Calculations on Sc₄PtSi (P2₁/m, #11) with DFT-r2SCAN yield a largest site-resolved magnetic moment of 0.34 Bohr magnetons, a Js of 0.16 T, an abs((N_↑ − N_↓)/(N_↑ + N_↓)) at EF of 19 % and a ferromagnetic stabilization energy relative to the lowest competing magnetic order of 5 meV per magnetic atom. With DFT-r2SCAN, we obtain for LiRu2B2 (I4/mmm) an E_form of 0.0 eV atom⁻¹. Calculations on NaV₂HSe₂ (Amm2, #38) with r²SCAN+rVV10 yield a largest site-resolved magnetic moment of 1.67 Bohr magnetons and a Js of 0.00 T. With DFT-r2SCAN, we obtain for ScNi2Zn (Fm-3m) an incompressibility of 138 GPa. With DFT-r2SCAN, we obtain for BaAc₂P₂ (P4/nmm, #129) a ferromagnetic stabilization energy relative to the lowest competing magnetic order of 113 meV per magnetic atom. Calculations on LaMgAl (P6̄2m, #189) with DFT-r2SCAN yield an E_form of -0.3 eV atom⁻¹. With DFT-PBE, we obtain for Ti₂B₂N (R3̄m, #166) (non-spin-polarized) an E_form of -1.3 eV atom⁻¹. With DFT-PBE, we obtain for NaZn₄Sb₃ (R3̄m, #166) (remark: metallic, and in good metals electrons carry most of the heat) a mean sound velocity (Debye average) of 1.72 km/s, a maximum sound velocity over all directions of 3.61 km/s, a speed of the slowest acoustic mode in its slowest direction of 1.15 km/s, a polycrystalline acoustic impedance of 16.1 MRayl and a minimum lattice thermal conductivity at room temperature (Cahill model) of 0.39 W/m-K. Calculations on BaB2S2O10 (P3221) with DFT-r2SCAN yield a theoretical density of 3.18 g/cm3, a formation energy with respect to competing phases of 38 meV per atom and an E_coh of 5.38 eV atom⁻¹. In experiments on KMnCl3 (β), the Curie-Weiss temperature is 1.5 K (fit above 24.3 K). With r²SCAN+U fit to orders, we obtain for KMnCl₃ (potassium manganese chloride) (P4/mbm, #127) a magnon bandwidth from energy mapping of 13 meV, a Curie-Weiss temperature from energy mapping of -146 K, a spin-wave speed c from a spin model fitted to the energies of magnetic orderings of 5.9 km/s and a T_N^MF (total-energy mapping) of 123 K. Calculations on Rb₂InAsCl₆ (Fm3̄m, #225) with r²SCAN+rVV10 yield a magnetic moment per atom of 0.0 μB per atom. With r²SCAN+rVV10, we obtain for Ca₄SeS₃ (P2/c, #13) a magnetic moment per atom of 0.0 μB per atom. Calculations on O₂H₄SeBr₂ (P1, #1) with r²SCAN+rVV10 yield a volume per atom of 17 Å^3/atom. Calculations on LiMg₂NTe (P4/mmm, #123) with DFT-PBE yield a calculated smallest direct gap of 1.03 eV. With G0W0 from r²SCAN, we obtain for YInCl4 (C2/c) a calculated direct–fundamental quasiparticle gap difference (G₀W₀, electron–hole interaction neglected) of 0.08 eV. Calculations on Cr₂TcO₆ (P4₂/mnm, #136) with r²SCAN+U yield a magnetic moment per atom of 0.8 μB per atom.